Calculated properties

WTi2VC4 (R3m)
functional: PET-OMAD-S (machine-learned potential)
remark: without LO-TO splitting
top optical phonon: 715 cm-1